DFT results

* FeScHf5Sb2 (Amm2, orthorhombic): PBEsol mean separation ⟨d⟩ between hafnium and its 2 closest neighbors 2.736 Å